Simulation summary

Task: estimate the r²SCAN-D4/SMD//B3LYP-D4 result for the aqueous reaction H14F2Si10 (SMILES F[Si]1(F)[SiH]2[SiH2][SiH]3[SiH2][SiH]([SiH2]2)[SiH2][SiH]1[SiH2]3) + H2O2 → H14F2OSi10 (SMILES F[Si]1(F)O[SiH]2[SiH2][SiH]3[SiH2][SiH]([SiH2]2)[SiH2][SiH]1[SiH2]3) + H2O (undissociated molecules at 1 mol/L in pure water, no explicit solvent) (remark: checked against only a few measurements).
Answer: ΔG<sub>rxn</sub> at 25 °C -509.1 kJ mol⁻¹

Q: What does LC-ωPBE-D3(BJ)/SMD//B3LYP-D4 give for the aqueous reaction H2O + SiH2Cl(SiH3) → HCl + SiH2(OH)(SiH3) (undissociated molecules at 1 mol/L in pure water, no explicit solvent) (remark: checked against only a few measurements)?
A: The ΔG<sub>rxn</sub> at 25 °C is 12.1 kJ mol⁻¹.

Q: What does r²SCAN-D4/SMD//B3LYP-D4 give for the aqueous reaction H2O2 + H14OSi9 (SMILES O[Si]12[SiH2][SiH]3[SiH2][SiH]([SiH2][SiH]1[SiH2]3)[SiH2]2) → H2O + H14O2Si9 (SMILES O[Si]12O[SiH2][SiH]3[SiH2][SiH]([SiH2][SiH]1[SiH2]3)[SiH2]2) (undissociated molecules at 1 mol/L in pure water, no explicit solvent) (remark: checked against only a few measurements)?
A: The ΔG<sub>rxn</sub> at 25 °C is -497.2 kJ mol⁻¹.

Task: estimate the LC-ωPBE-D3(BJ)/SMD//B3LYP-D4 result for the aqueous reaction NH3 + SiF(OH)2(OSiH3) → SiF(OH)2(NH2) + SiH3(OH) (undissociated molecules at 1 mol/L in pure water, no explicit solvent) (remark: checked against only a few measurements).
Answer: ΔG<sub>rxn</sub> at 25 °C 42.0 kJ mol⁻¹

Q: What does ωB97M-V/C-PCM//B3LYP-D4 give for the formation of SiF(GeH<sub>3</sub>)<sub>2</sub>(OGeH<sub>3</sub>) and H<sub>2</sub>O from SiF(GeH<sub>3</sub>)<sub>3</sub> and H<sub>2</sub>O<sub>2</sub> in aqueous solution (purely implicit solvation in pure water, undissociated molecules at 1 M) (remark: checked against only a few measurements)?
A: The ΔG<sub>rxn</sub> at 25 °C is -446.6 kJ mol⁻¹.

Q: What does DLPNO-CCSD(T)/CBS//B3LYP-D4 plus ωB97M-V/SMD solvation give for the aqueous reaction H10N6Si4 (SMILES N1[SiH]2N[SiH]3N[SiH]1N[SiH](N2)N3) + H2O → H12N6OSi4 (SMILES N[SiH]1N[SiH]2N[SiH](O)N[SiH](N1)N2) (undissociated molecules at 1 mol/L in pure water, no explicit solvent) (remark: checked against only a few measurements)?
A: The ΔG<sub>rxn</sub> at 25 °C is -86.5 kJ mol⁻¹.

Task: estimate the ωB97M-V/C-PCM//B3LYP-D4 result for the aqueous reaction H2O + Si(OH)3(SnH3) → Si(OH)4 + SnH4 (undissociated molecules at 1 mol/L in pure water, no explicit solvent) (remark: checked against only a few measurements).
Answer: ΔG<sub>rxn</sub> at 25 °C -111.6 kJ mol⁻¹

Q: What does ωB97M-V/SMD//B3LYP-D4 give for the formation of SiF(OH)<sub>2</sub>(CH<sub>2</sub>CH<sub>3</sub>) and SiH<sub>3</sub>(OH) from Si(OH)<sub>2</sub>(OSiH<sub>3</sub>)(CH<sub>2</sub>CH<sub>3</sub>) and HF in aqueous solution (purely implicit solvation in pure water, undissociated molecules at 1 M) (remark: checked against only a few measurements; the continuum hydrates HF too weakly)?
A: The ΔG<sub>rxn</sub> at 25 °C is -31.9 kJ mol⁻¹ and the electronic reaction energy is -26.8 kJ mol⁻¹.

Task: estimate the ωB97M-V/C-PCM//B3LYP-D4 result for the aqueous reaction HF + H8F2O5Si5 (SMILES F[Si]1(F)O[SiH2]O[SiH2]O[SiH2]O[SiH2]O1) → SiF3(OSiH2OSiH2OSiH2OSiH2OH) (purely implicit solvation in pure water, undissociated molecules at 1 M) (remark: checked against only a few measurements).
Answer: ΔG<sub>rxn</sub> at 25 °C 9.8 kJ mol⁻¹

Q: What does PBE0-D3(BJ)/SMD//B3LYP-D4 give for the formation of SiF(OH)(SiH<sub>3</sub>)<sub>2</sub> and GeH<sub>4</sub> from HF and Si(OH)(GeH<sub>3</sub>)(SiH<sub>3</sub>)<sub>2</sub> in aqueous solution (purely implicit solvation in pure water, undissociated molecules at 1 M) (remark: checked against only a few measurements; the continuum hydrates HF too weakly)?
A: The ΔG<sub>rxn</sub> at 25 °C is -96.6 kJ mol⁻¹.

Task: estimate the PBE0-D3(BJ)/SMD//B3LYP-D4 result for the aqueous reaction CH3C(O)OOH + Si(SiH3)4 → CH3COOH + Si(SiH3)3(OSiH3) (undissociated molecules at 1 mol/L in pure water, no explicit solvent) (remark: checked against only a few measurements).
Answer: ΔG<sub>rxn</sub> at 25 °C -439.6 kJ mol⁻¹

Task: estimate the PBE0-D3(BJ)/SMD//B3LYP-D4 result for the aqueous HCl + Zr(OH)<sub>3</sub>(NHZr(OH)<sub>3</sub>) reaction that gives Zr(OH)<sub>3</sub>(NH<sub>2</sub>) + ZrCl(OH)<sub>3</sub> (purely implicit solvation in pure water, undissociated molecules at 1 M) (remark: checked against only a few measurements).
Answer: ΔG<sub>rxn</sub> at 25 °C -115.6 kJ mol⁻¹